DFT results

a lone V ad-atom on Rh(111) was studied in transition-state theory on r2SCAN+rVV10 with PBEsol's prefactor (remark: this method missed its lab check on barriers; the slab's magnetism may be an artefact), where its site-to-site jump frequency per path along the easiest direction at 25 °C equals 2.6e+06 s⁻¹, its site-to-site jump frequency per path along the easiest direction at 100 °C equals 4.5e+07 s⁻¹, its site-to-site jump frequency per path along the easiest direction at 250 °C equals 1.2e+09 s⁻¹ and its site-to-site jump frequency per path along the easiest direction at 400 °C equals 7e+09 s⁻¹.
an isolated Ni adatom on Au(111) under 3% biaxial compressive strain was studied in transition-state theory on PBEsol (remark: not checked against measurements; the adatom is metastable, as it's lower once it enters or rearranges the surface; the prefactor is assumed, and may be tenfold off; only a scale, as the barrier is under 3 kT), where its site-to-site jump frequency per path along the easiest direction at 250 °C equals 1.2e+12 s⁻¹ and its site-to-site jump frequency per path along the easiest direction at 400 °C equals 2.5e+12 s⁻¹.
a single Zr adatom on 1L h-BN was studied in transition-state theory on r2SCAN+rVV10 (remark: this method missed its lab check on barriers), where its site-to-site jump frequency per path along the easiest direction at 25 °C equals 5.2e+08 s⁻¹, its site-to-site jump frequency per path along the easiest direction at 100 °C equals 3e+09 s⁻¹, its site-to-site jump frequency per path along the easiest direction at 250 °C equals 2.1e+10 s⁻¹ and its site-to-site jump frequency per path along the easiest direction at 400 °C equals 6.4e+10 s⁻¹.
an adsorbed Ag monomer on Ru(0001) stretched biaxially by 1.5% was studied in transition-state theory on PBEsol with r2SCAN+rVV10's prefactor (remark: not checked against measurements), where its site-to-site jump frequency per path along the easiest direction at 25 °C equals 5e+10 s⁻¹.
a lone V ad-atom on W(110) was studied in transition-state theory on r2SCAN+rVV10 (remark: this method missed its lab check on barriers; functionals disagree on its spin), where its site-to-site jump frequency per path along the easiest direction at 25 °C equals 970 s⁻¹, its site-to-site jump frequency per path along the easiest direction at 100 °C equals 81000 s⁻¹, its site-to-site jump frequency per path along the easiest direction at 250 °C equals 1.3e+07 s⁻¹ and its site-to-site jump frequency per path along the easiest direction at 400 °C equals 2.1e+08 s⁻¹.
Within transition-state theory on RPBE with r2SCAN+rVV10's prefactor, an isolated Pt adatom on Cu(110) under 1.5% biaxial compressive strain (remark: not checked against measurements) is found to have a site-to-site jump frequency per path along the easiest direction at 25 °C of 41000 s⁻¹, a site-to-site jump frequency per path along the easiest direction at 100 °C of 1.4e+06 s⁻¹, a site-to-site jump frequency per path along the easiest direction at 250 °C of 8.1e+07 s⁻¹ and a site-to-site jump frequency per path along the easiest direction at 400 °C of 7.6e+08 s⁻¹.
a single F adatom on Mo(211) was studied in transition-state theory on RPBE with r2SCAN+rVV10's prefactor (remark: the same calculation in r2SCAN+rVV10 missed its lab check on barriers), where its site-to-site jump frequency per path along the easiest direction at 25 °C equals 1.1e+08 s⁻¹, its site-to-site jump frequency per path along the easiest direction at 100 °C equals 9.9e+08 s⁻¹, its site-to-site jump frequency per path along the easiest direction at 250 °C equals 1.3e+10 s⁻¹ and its site-to-site jump frequency per path along the easiest direction at 400 °C equals 5.2e+10 s⁻¹.
a lone Cu adatom on the Zr-alloyed Al(111) surface, with Zr in 25% of top-layer sites was studied in transition-state theory on RPBE with r2SCAN+rVV10's prefactor (remark: not checked against measurements; the adatom is metastable, as it's lower once it enters or rearranges the surface; the added element's arrangement is assumed; only a scale, as the barrier is under 3 kT), where its site-to-site jump frequency per path along the easiest direction at 100 °C equals 2.1e+11 s⁻¹, its site-to-site jump frequency per path along the easiest direction at 250 °C equals 4.8e+11 s⁻¹ and its site-to-site jump frequency per path along the easiest direction at 400 °C equals 7.4e+11 s⁻¹.
Within transition-state theory on r2SCAN+rVV10, an adsorbed Pt monomer on Ta(110) stretched biaxially by 1.5% (remark: not checked against measurements) is found to have a site-to-site jump frequency per path along the easiest direction at 25 °C of 2.7 s⁻¹, a site-to-site jump frequency per path along the easiest direction at 100 °C of 570 s⁻¹, a site-to-site jump frequency per path along the easiest direction at 250 °C of 260000 s⁻¹ and a site-to-site jump frequency per path along the easiest direction at 400 °C of 7.6e+06 s⁻¹.
Within transition-state theory on PBEsol with r2SCAN+rVV10's prefactor, an isolated Ti adatom on Pt(111) under 1.5% biaxial compressive strain (remark: not checked against measurements) is found to have a site-to-site jump frequency per path along the easiest direction at 25 °C of 3.2e+08 s⁻¹, a site-to-site jump frequency per path along the easiest direction at 100 °C of 2.1e+09 s⁻¹, a site-to-site jump frequency per path along the easiest direction at 250 °C of 1.9e+10 s⁻¹ and a site-to-site jump frequency per path along the easiest direction at 400 °C of 6.2e+10 s⁻¹.
an individual Pt atom on the (0001) surface of Mg was studied in transition-state theory on PBEsol (remark: the same calculation in r2SCAN+rVV10 missed its lab check on barriers; the adatom is metastable, as it's lower once it enters or rearranges the surface; the prefactor is assumed, and may be tenfold off), where its site-to-site jump frequency per path along the easiest direction at 25 °C equals 1.1e+09 s⁻¹, its site-to-site jump frequency per path along the easiest direction at 100 °C equals 8.1e+09 s⁻¹, its site-to-site jump frequency per path along the easiest direction at 250 °C equals 8.1e+10 s⁻¹ and its site-to-site jump frequency per path along the easiest direction at 400 °C equals 3.1e+11 s⁻¹.
Within transition-state theory on HSE06//r2SCAN+rVV10 with r2SCAN+rVV10's prefactor, a single Ag adatom on Si(111), with one Cl on each top Si atom (remark: the same calculation in r2SCAN+rVV10 missed its lab check on barriers; the program warned about an electronic state; only a scale, as the barrier is under 3 kT) is found to have a site-to-site jump frequency per path along the easiest direction at 400 °C of 1.4e+11 s⁻¹.